rev-vdW-DF2 predicts that the band of the in-plane vibration of H bonded to three Ru (mixed with the up-and-down vibration of H bonded to three Ru; the higher in wavenumber of 2 such; one mode per cell) at the reacting site after the step BH3 → BH2* + H* on clean Ru(0001) (1.0 nm² surface cell) (remark: such values missed their lab check in r2SCAN+rVV10; the product may have lower forms) has a ν̃_harm of 746 cm-1.
GGA-PBEsol gives the band of the O-H stretch of hydrogen-bonded OH bonded to Ga and In (one mode per cell) at the reacting site after the step O-H* + O-SiH2(NEt2)* → (O)2SiH2* + HNEt2 (earlier: SiH2(NEt2)2 binds at O-H and loses NEt2 as HNEt2) on amorphous InGaZnO₄ with 6.9 OH/nm² (1.2 nm² surface cell) (remark: such values missed their lab check in r2SCAN+rVV10; one small patch, and a learned potential made the glass; the product may have lower forms) a ν̃_harm of 3049 cm-1.
PBEsol on r2SCAN geometries gives Sn migration by the vacancy mechanism in TaC (Fm-3m) (on Ta's site, paired with a vacancy of Ta, rich limits set by the pure elements or spontaneous vacancies, ignoring other compounds) (remark: the same calculation in r2SCAN missed its lab check; diffusion in real samples may be far faster) an Ea for diffusion, equilibrium cv, Ta-rich of 8.54 eV and an Ea for diffusion, equilibrium cv, C-rich of 8.11 eV.
PBEsol on r2SCAN geometries gives interstitial Tl in amorphous Al₂O₃ (net charge +1, mean of the cells) (remark: not checked against measurements; a learned potential made the glass; a lower path may be missing; the glass settles at the lowest site, which raises the barrier) an Em for migration 10 Å away from the lowest-energy site of 4.49 eV.